crystal, system, theory, remark, ¹¹⁵In nuclear quadrupole coupling constant (C_Q) [MHz], electric-field-gradient (EFG) asymmetry η
a-InGaZnO₄ model prepared by cooling at 270 K/ps, "In atom (bonded to 5 O and 1 H; to 5 O without the defect; 1.88 Å from the defect) at interstitial H (charge -1; as H on metal; nearest metals Zn at 1.6 Å, In at 1.9 Å, Zn at 2.9 Å, In at 3.1 Å and Ga at 3.2 Å)", DFT-r2SCAN, "such values missed their lab check, which had only other elements; a learned potential made the glass; usually not the lowest form at this charge", -215, 0.56